Calculated properties

Calculations on Mg2CdHg2Te5 [C2] with PBEsol yield a ΔE vs. C222 order of -0.221 meV per atom.

Calculations on orthorhombic Ta<sub>2</sub>Ni<sub>3</sub>PdAu<sub>2</sub> intermetallic [I2<sub>1</sub>2<sub>1</sub>2<sub>1</sub>] with HISS (remark: doubtful: it includes the strain energy of another functional's geometry) yield a ΔE vs. C222 order of -26.46 meV per atom.